Simulation summary

hydroxylated cubic bixbyite In2O3(111) (3.4 bridging OH/nm²), C atom (in CHO2; bonded to H and 2 O) of reacted HCOOH (split into CHO2 (on In) and H (on O)), adsorption density 0.56 nm⁻²
functional: r2SCAN ΔSCF on r2SCAN+rVV10 geometries
remark: not checked against measurements; other products may be lower; less sure, as electrons probably drifted into a level that the hole pulls down
C 1s core-electron binding energy shift (ΔCEBE) from C attached to H and 2 O in gaseous HCOOH: -2.67 eV
CLS_FS of C 1s with respect to C bonded to H and 2 O in gaseous HCOOH: -2.24 eV

(001)-oriented monoclinic ZrO2 after surface hydroxylation (7.5 × 10¹⁴ OH/cm² in bridging sites), C atom (in C6H17HfN2O; bonded to 3 H and N; one of 2 alike) of the adsorbed product of the step O-Hf(NEtMe)3* + H2O → O-Hf(NEtMe)2(OH)* + HNEtMe (earlier: Hf(NEtMe)4 binds at O-H and loses NEtMe as HNEtMe), adsorption density 0.93 nm⁻²
functional: PBEsol ΔSCF on r2SCAN+rVV10 geometries
remark: not checked against measurements; the product may have lower forms
core-level shift of C 1s, referenced to C bonded to 3 H and N in isolated Hf(NEtMe)4, mean of 4 such atoms: -0.63 eV